{"compound": "Ti3SiC2 (titanium silicon carbide)", "space_group": "P63/mmc", "system": "Mn diffusion via vacancies, on Si's site, paired with a vacancy of Si", "method": "PBEsol on r2SCAN geometries", "m_Mn at the TS [μ_B]": 2.50}